Computed values

compound, space group, system, method, remark, result
hexagonal GeO2, -, "Ti_{Ge} center, μ_tot(q = +1) = 1 μB, μ_tot(q = 0) = 0 μB", HSE06, the same atoms are lower as another defect; from an extrapolated curve; such values missed their lab check, energy released on relaxing charge state +1 from the equilibrium geometry of charge state 0 to its own 1.05 eV; mean number of phonons emitted (Huang–Rhys factor) on relaxing in charge state +1 from the charge 0 geometry 28
amorphous In-Ga oxide (In:Ga = 1:1), -, "Ga atom (bonded to 4 O; 2.39 Å from the defect) at an O vacancy with one H 3.7 Å away (charge -1; as H on metal; the missing O was bonded to 1 In and 2 Ga; the metals nearest to the vacant site are In at 1.5 Å, In at 2.0 Å, In at 2.4 Å, In at 3.3 Å and Ga at 3.3 Å)", r2SCAN, "not checked against measurements; a learned potential made the glass; it may ionize in a larger cell; metals trap two of the electrons, and in HSE06 such forms are almost never as stable as charge +1; without the cell's charged background, about 0.2 eV higher per unit of positive charge; with the core hole its sign may differ", initial-state chemical shift of the Ga 1s binding energy from its mean in the defect-free film 0.18 eV; initial-state gallium 1s core-electron binding energy minus that of the same atom without the defect 0.05 eV
MoSi2, I4/mmm, "La diffusion by exchange with a vacancy, Si-site substitutional–vacancy pair, vacancy also on the Si site", optB86b-vdW on r2SCAN geometries, not checked against measurements; activation energies built on it missed their lab check, "Em in the (001) plane 1.79 eV; upper limit on the migration energy for diffusion in all three dimensions 2.68 eV; maximum saddle-point energy of the dopant-moving jumps, with the lowest dopant–vacancy pair as zero 0.11 eV"
Ge on Zr's site in amorphous Zr41Si11N48, -, mean over sites, r2SCAN, not checked against measurements; a learned potential made the glass; some hops differ from the host atom's; sites were chosen for an easy hop of the host's atom, impurity–vacancy binding energy with a neighboring V_Zr (positive values mean attraction) 0.45 eV
the second intermediate in the aqueous cleavage of the Si-N bond of SiCl(OH)2-NHSiH3 (a cluster model of nitride with leftover Cl) by HF2⁻ with NH4⁺, -, "3 further explicit waters, etchant at 1 mol/L, its parts already together, associative path; at this point: adduct", B3LYP-D4/C-PCM, -, r(Si–N_leaving) 1.909 Å; Si–F bond distance (new bond) 1.628 Å; ∠(new ligand–central atom–leaving group) 90 °
Zn7MgSe8, F-43m, "Ag_{i} center, chemically ordered alloy, elemental reservoirs (Δμi = 0 for all species)", rev-vdW-DF2 with HSE06 band edges, a lower state may be missing; not checked against measurements, defect formation energy at mid-gap 1.52 eV; most stable charge state with the Fermi level at midgap 1 e
unpassivated clean GaAs(110) surface, -, "neutral Se atom on As's site, cell cross-section 1.35 nm² parallel to the surface", r2SCAN+rVV10, -, avg. Se-host bond length (top atomic layer) 2.50 Å; mean Se–host bond distance with Se in the 2nd atomic layer 2.54 Å; mean Se–host bond length with Se two atomic layers below the topmost layer 2.57 Å; average bond length between Se and its host neighbors in the fourth atomic layer 2.55 Å; mean Se-host bond distance (Se in the 6th atomic layer) 2.55 Å
formation of CHCHCHCHCH(ad) from an adsorbed Cp ligand on (100)-oriented rhodium, -, -, r2SCAN+rVV10//rev-vdW-DF2, the same calculation in rev-vdW-DF2 missed its lab check, "ETS − EIS, with the adsorbed reactant as initial state 1.01 eV"